{"formula": "intermetallic RhPt2", "sg": "No. 63", "xc": "r2SCAN", "product of resistivity and electron mean free path along the least favourable axis [×10⁻¹⁶ Ω m²]": 5.82, "spin polarisation of the current [%]": 0.0}
{"formula": "intermetallic Y2VCo16", "sg": "No. 160", "xc": "r2SCAN", "product of resistivity and electron mean free path along the least favourable axis [×10⁻¹⁶ Ω m²]": 20.0, "spin polarisation of the current [%]": 70}
{"formula": "BaMgIrAl2", "sg": "P4/mmm", "xc": "r2SCAN", "product of resistivity and electron mean free path along the least favourable axis [×10⁻¹⁶ Ω m²]": 38.3, "spin polarisation of the current [%]": 14}
{"formula": "intermetallic LaMn4Al8", "sg": "No. 139", "xc": "r2SCAN", "product of resistivity and electron mean free path along the least favourable axis [×10⁻¹⁶ Ω m²]": 32.4}
{"formula": "BaAuSnGe2", "sg": "I4mm", "xc": "r2SCAN", "product of resistivity and electron mean free path along the least favourable axis [×10⁻¹⁶ Ω m²]": 54.5}
{"formula": "intermetallic Ta2CuAu", "sg": "No. 25", "xc": "r2SCAN", "product of resistivity and electron mean free path along the least favourable axis [×10⁻¹⁶ Ω m²]": 23.4}
{"formula": "intermetallic MnCuAu4", "sg": "No. 12", "xc": "r2SCAN", "product of resistivity and electron mean free path along the least favourable axis [×10⁻¹⁶ Ω m²]": 15.1}
{"formula": "Cs2AgCuBr4Cl2", "sg": "No. 139", "xc": "r²SCAN+U+rVV10", "product of resistivity and electron mean free path along the least favourable axis [×10⁻¹⁶ Ω m²]": 818}